First-principles data

| Crystal | Symmetry | System | Method | Remark | Result |
|---|---|---|---|---|---|
| rhombohedral ordered Ge₀.₂₅Si₀.₇₅ | No. 148 | - | SG4 | - | calculated band gap 0.0 eV |
| tetragonal InZnAg₂ | No. 119 | - | MACE-MPA-0 (machine-learned potential) | - | V/N 19 Å³ per atom |
| rhombohedral YCaAsS | No. 160 | - | PET-OMAD-S (machine-learned potential) | - | c44 51.09 GPa; ν_H 0.232; longitudinal sound velocity v_l (polycrystalline) 5.404 km s⁻¹; polycrystalline shear wave velocity 3.192 km s⁻¹; Debye characteristic temperature from elastic data 368.4 K |
| monoclinic cesium hydrogen sulfide | No. 11 | - | HISS+SOC | - | calculated E_g (direct) 4.688 eV |
| trigonal potassium hexafluoroplumbate | No. 164 | - | SevenNet-0 (machine-learned potential) | - | heat of formation -2.4 eV per atom |
| tetragonal In₄RbI₅ | No. 87 | under biaxial strain of +2.25% in the (001) plane | DFT-LDA | - | energy difference ΔE with respect to the unstrained lattice 6.180 meV atom⁻¹; average in-plane stress (tensile positive) 1.065 GPa |
| cubic BiPtSc | No. 216 | - | PET-OMAD-S (machine-learned potential) | - | V/N 22 Å³ per atom |
| rhombohedral Y₃LaSr₃O₉ | No. 146 | in the Ba₃LaY₃O₉ lattice | r2SCAN+D3(BJ)-ATM | - | ⟨ε_∞⟩ 3.668; n_avg (long-wavelength limit, mean over directions) 1.915; extraordinary minus ordinary refractive index 0.015 |
| rhombohedral Ga₄HgP₄Se | No. 160 | under biaxial strain of +0.75% in the (0001) plane | DD-r2SCANH+SOC | - | calculated band gap 1.6 eV |
| GaAl2As3 | C2221 | - | DFT-LDA | doubtful: it includes the strain energy of another functional's geometry | heat of formation -0.4 eV per atom |
| YInOSe2 | P4/nmm | - | MACE-MPA-0 (machine-learned potential) | - | lowest optical phonon frequency at Γ (imaginary shown as negative) 27.34 cm-1 |
| monoclinic TiZrSe₃S₃ | No. 6 | - | r2SCAN+D3(BJ)-ATM | doubtful | average electron effective mass 0.86 m0 |
| NiRhAl2 | P3m1 | on the lattice of NiCuAl2 | r²SCAN | - | average nearest-neighbor distance ⟨d_NN⟩ 2.436 angstrom; average nearest-neighbor distance at the 12-coordinate Rh site 2.643 angstrom |
| rhombohedral Ni₃O₈ | No. 148 | - | GGA-PBEsol | not the ground state | density of states within about 0.4 eV of the Fermi energy 0.460 states/eV per atom; spin polarisation near the Fermi level 19.55 %; polycrystalline shear modulus in the Voigt-Reuss-Hill approximation 73.73 GPa; E_Hill 190.8 GPa; c11 248.7 GPa; c12 110.6 GPa |
| AsBi4P | Cm | - | DFT-LDA | - | V/N 29 Å³ per atom |
| SrTe3 | P4/mbm | - | r²SCAN | doubtful: the cell's symmetry or starting geometry may have kept it from a lower structure | heat of formation -0.9 eV per atom |